DFT results

With r2SCAN, we obtain for LiCaVO4 (space group Cmcm) (at 300 K) a 100 × F_cubic/F_harmonic at classical thermal displacements of 16, a percent of heat-carrying phonon scattering due to four-phonon processes of 8 and a coherence contribution to lattice thermal conductivity in percent of 8.
With r2SCAN, we obtain for orthorhombic barium zinc oxysulfide (BaZnOS) (space group Cmcm, #63) (temp. 300 K) a 100 × F_cubic/F_harmonic at classical thermal displacements of 21, a percent of heat-carrying phonon scattering due to four-phonon processes of 10 and a coherence contribution to lattice thermal conductivity in percent of 5.
Calculations on Gd2Sn2O7 (space group Fd-3m) (at 300 K) with r2SCAN yield a 100 × F_cubic/F_harmonic at classical thermal displacements of 14, a percent of heat-carrying phonon scattering due to four-phonon processes of 11 and a coherence contribution to lattice thermal conductivity in percent of 11.
With r2SCAN, we obtain for Ta2Ir2InSb (space group I-42d) (at 600 K) a 100 × F_cubic/F_harmonic at classical thermal displacements of 17, a percent of heat-carrying phonon scattering due to four-phonon processes of 7 and a coherence contribution to lattice thermal conductivity in percent of 5.